DFT results

ZrGe3Si2N8 [Imm2], Bi substituting for Ge (6-fold site), 1 in 6 by PBEsol => computed width of the largest electronic gap close to EF 0.524 eV, computed HOMO-LUMO energy gap ΔEHL 0.000 eV
ordered Hf0.5Zr0.5O2(010) [P21/m], 3.6 Å film by CHGNet 0.3.0 (machine-learned potential) => surface energy σ 0.69 J m-2
ordered CrAs0.5Sb0.5(11-20) [P-6m2], 5.7 Å film by MACE-MPA-0 (machine-learned potential) => surface energy σ 1.09 J m-2
magnesium cadmium zinc oxide (Mg2CdZnO4) [Pmm2], Bi on the Zn site, 1 in 4 by PBEsol => energy of substitution 2.67 eV
In2GeSiO7 [Cm], N on the O site (site 4 of 5), 1 in 21 by LDA => total magnetic moment per cell 1 μ_B, max. atomic spin moment ms 0.895 μ_B
In3Sn [Fm-3m] by PET-MAD-S 1.6 (machine-learned potential) (remark: doubtful: the cell and its end members may not have kept one structure) => mixing energy relative to In and Sn in the Im-3m structure -9.170 meV per atom
Sc2InAlO6 [R3], neutral Al vacancy, 40-atom cell by r2SCAN => mean outward NN displacement Δr around the defect 0.264 Å, max. displacement of host atoms 0.363 Å
cubic TlI(110), 11.9 Å film by HSE06@PBE => ionization potential 5.99 eV; vs experiment: TlI (Cmcm): ionisation energy = 5.6 eV (photoelectric emission)
D022 Ni3V(100), 5.3 Å film by PBE => work function 4.64 eV
Na2TaNbO6 [P4/mmm] by PBEsol => computed bandgap energy 1.89 eV
ordered PtGe0.5Si0.5(100) [Pmma], 4.9 Å film by r2SCAN+rVV10 (remark: doubtful: it includes the strain energy of another functional's geometry) => surface energy σ 0.94 J m-2
GeBi2Se2Te2 [R3m] by r2SCAN+rVV10 => hole effective mass mh* harmonically averaged over directions 0.850 m_e
TiHfS2Se2 [Pm], two-dimensional crystal, 2 layers by r2SCAN+rVV10 => conduction band minimum below the vacuum level 5.56 eV
nickel telluride (NiTe) [R-3m] by LDA => density of states within about 0.2 eV of the Fermi energy 0.645 states/eV per atom, mean Fermi velocity ⟨vF⟩ 5.210 10⁵ m/s
rocksalt YAs [Fm-3m], Sb on the As site, 1 in 16 by r2SCAN => unit cell dimension a 5.851 Å, average distance from the dopant site to its 6 nearest neighbors 3.004 Å, relative variation of the volume per atom 1.316 %
BaI2 [P31m], neutral Ba vacancy (site 2 of 2), 27-atom cell by PBEsol (remark: doubtful: the moment doesn't fit the electron count, so bands are partly filled on this k-mesh) => total magnetic moment per cell 0.934 μ_B, max. atomic spin moment ms 0.073 μ_B
lead zinc telluride (PbZnTe2) [P63mc] by PBE+D3(BJ) => mean atomic volume 34.0 A^3/atom
Cu3Pt intermetallic [Pm-3m], (111)-oriented surface, 10.6 Å film by PBEsol => surface energy σ 1.74 J m-2
AlInCs2Br4Cl2(100) [I4/mmm], 11.9 Å film by PBEsol (remark: doubtful: the cell's symmetry or starting geometry may have kept it from a lower structure) => computed bandgap energy 1.59 eV
zirconium telluride (ZrTe2) [P-3m1], two-dimensional crystal, 2 layers by LDA => work function 5.14 eV
beta-Ge3N4(0001) [P63/m], 6.2 Å film by HSE06@PBE => computed bandgap energy 2.30 eV
titanium niobium silicide (TiNbSi2) [Immm], (100)-oriented surface, 3.6 Å film by PBE => surface energy σ 1.95 J m-2
GaAlIn4P4As2 [Cm] by PBE => formation energy per atom -0.30 eV per atom
SnO2 [P3121], (0001) surface, 6.3 Å film by PBEsol => ionization potential 7.85 eV; vs experiment: SnO2 (P42/mnm): ionisation energy = 8.6 eV